{"formula": "Al3SbTe3", "sg": "R3m", "xc": "DD-RSH-CAM with spin-orbit coupling", "computed VBM–CBM gap [eV]": 1.44}
{"formula": "Nb2Ba2O5N", "sg": "Pmma", "xc": "r2SCAN meta-GGA", "formation energy per atom [eV/atom]": -2.84}
{"formula": "BeB2O4", "sg": "Pc", "xc": "HSE06 hybrid DFT", "formation energy per atom [eV/atom]": -2.61}
{"formula": "Ba2C3", "sg": "C2/m", "xc": "r2SCAN meta-GGA", "net magnetic moment μ [μB per atom]": 0.00}